DFT results

Crystal, Symmetry, Case, Method, Remark, Result
Mn2FeP3O12, "C2/c, No. 15", 300 K, r²SCAN+U, -, lattice contribution to the thermal conductivity along a within one grain of size 100 nm 1.5 W m-1 K-1; lattice thermal conductivity κL of an individual 100 nm crystallite along the b axis 1.7 W m-1 K-1; lattice thermal conductivity κL of an individual 100 nm crystallite along the c axis 1.1 W m-1 K-1
Ga-1212 (GaCu2YSr2O7), -, -, r²SCAN and HSE06, -, centre of the most intense infrared absorption band 609 cm⁻¹; intensity of the strongest infrared line 962 km/mol; summed IR intensity ΣI_IR 8062 km/mol; maximum polar-mode LO frequency ωLO 713 cm⁻¹
Sb4As2Se3, C2/m, -, r²SCAN+rVV10, "has imaginary modes; may be too low, without LO-TO splitting", maximum phonon wavenumber 213 cm⁻¹
SnCoZnO4, "Imma, No. 74", 300 K, r²SCAN+U, -, median mean free path of heat-carrying phonons 170 nm; median group speed of heat-conducting phonon modes 3.3 km/s; median τ of heat-carrying phonons 46 ps
Li6CuB4O10, P-1, at 600 K, r²SCAN, -, κ_lat (a axis) 2.0 W m-1 K-1; κL along b 2.2 W m-1 K-1; κL along c 2.3 W m-1 K-1
HfNb(PO4)3, R3c, -, r²SCAN, signs depend on the cell's orientation, r33 (ionic) 1.72 pm/V; r22 (ionic) -0.52 pm/V; r13 (ionic) -0.41 pm/V; r51 (ionic) 0.35 pm/V
Ga2TeSe4, "I4/m, No. 87", n-type carriers, HSE06 with spin–orbit coupling, -, "Seebeck coefficient (1e+18 cm⁻³ doping, 600 K) -614 μV K⁻¹; Seebeck coefficient (1e+19 cm⁻³ doping, 600 K) -417 μV K⁻¹; Seebeck coefficient (1e+20 cm⁻³ doping, 600 K) -234 μV K⁻¹; Seebeck coefficient (1e+21 cm⁻³ doping, 600 K) -98 μV K⁻¹"
Ca4SiP4, "P4_2/nmc, No. 137", 600 K, r²SCAN, -, κ_lat (a axis) 2.6 W m-1 K-1; κL along b 2.6 W m-1 K-1; κL along c 2.0 W m-1 K-1